First-principles data

SiCl₄ coadsorbed with a pre-existing CH₃ adlayer (8.8 per nm²) on Si-terminated C54-TiSi₂(111), surface cell area 1.36 nm² by rev-vdW-DF2 (remark: the surface itself rearranges; may include a further rebuilding of the surface) → longest Cl-Si bond length in the adsorbate 2.04 angstrom